Computed values

Task: estimate the DFT (r2SCAN) result for Fe5Co4 (space group I4/mmm).
Answer: magnetisation μ_0M computed with the r²SCAN functional 2.42 T, self-consistent r2SCAN anisotropy field 0.4 T, upper bound on (BH)_max from self-consistent r2SCAN 579 kJ/m³ and self-consistent r2SCAN magnetic hardness parameter 0.27

Task: estimate the DFT (r2SCAN) result for MnSn2 (space group No. 140).
Answer: magnetisation μ_0M computed with the r²SCAN functional 0.00 T

Task: estimate the DFT (r2SCAN) result for Ta2FeB2 (space group No. 127).
Answer: magnetisation μ_0M computed with the r²SCAN functional 0.00 T

Q: What does DFT (r2SCAN) give for Fe3Co (space group No. 123)?
A: The magnetisation μ_0M computed with the r²SCAN functional is 2.50 T.

Q: What does DFT (r2SCAN) give for Fe2TcGa (space group No. 139)?
A: The magnetisation μ_0M computed with the r²SCAN functional is 0.00 T.